Calculated properties

amorphous SiO2 with 4.1 OH per nm², band of the O-H stretch of hydrogen-bonded OH bonded to Si (the lower in wavenumber of 2 such; one mode per cell) at the reacting site before the step O-H* + O-Si(nPr)Cl2* → (O)2Si(nPr)Cl* + HCl (earlier: Si(nPr)Cl3 binds at O-H and loses Cl as HCl), 1.5 nm² cell by GGA-PBEsol (remark: such values missed their lab check in r2SCAN+rVV10; one small patch, and a learned potential made the glass) → harmonic frequency ω 3208 1/cm